First-principles data

formula & symmetry & system & theory & remark & formation energy [eV/atom] \\
\hline
triclinic Ag1 Cu3 S8 Si2 Zn2 & No. 1 & - & r2SCAN & - & -0.66 \\
monoclinic Ag1 In1 Sn3 & No. 12 & - & PBEsol & - & 0.03 \\
SrSc4Zn5 & P4/mmm & - & r2SCAN+SOC & doubtful: it includes the strain energy of another functional's geometry & -0.34 \\
orthorhombic Al6 Co2 Ni1 Rh3 & No. 71 & - & PET-OMat-S (machine-learned potential) & - & -0.82 \\
triclinic Ba2 N3 P1 & No. 2 & - & HSE06 & - & -0.97 \\
monoclinic ordered Al0.375In0.375Ga0.25P0.25As0.75 & No. 8 & - & PBEsol & - & -0.31 \\
triclinic In2 S3 Si1 & No. 2 & nanosheet, number of layers: 1 & r2SCAN+rVV10 & doubtful: it includes the strain energy of another functional's geometry & -0.52 \\
monoclinic Hf1 In2 Ru8 Sc5 & No. 10 & - & PET-OMat-S (machine-learned potential) & - & -0.43 \\
monoclinic Ag2 Au3 In1 & No. 5 & - & PBEsol & - & -0.11 \\
tetragonal Al2 Ge1 Te1 & No. 122 & - & SCAN & doubtful: it includes the strain energy of another functional's geometry & -0.24 \\
tetragonal ordered Cs1.5K0.25Na0.25S & No. 121 & - & r2SCAN+D4 & doubtful: it includes the strain energy of another functional's geometry & -1.19 \\
Ti3Ir2Ge3 & P-62m & - & SOGGA & doubtful: it includes the strain energy of another functional's geometry & -0.70 \\
monoclinic Ge2 Se6 Sn1 & No. 15 & - & PBEsol & - & -0.20 \\
HT-TiPtGe & No. 62 & - & r2SCAN+SOC & doubtful: it includes the strain energy of another functional's geometry & -0.83 \\
TaTiWMo5 & P42/mmc & - & MACE-MPA-0 (machine-learned potential) & - & -0.13 \\
monoclinic Ca1 O3 Sr1 Y1 & No. 12 & - & HSE06 & - & -2.82 \\